| Compound | Symmetry | Case | Method | V/N [Å³/atom] |
|---|---|---|---|---|
| MgCd2ZnS4 | No. 156 | P3m1 order with 40% unlike pairs | MACE-MPA-0 (machine-learned potential) | 24 |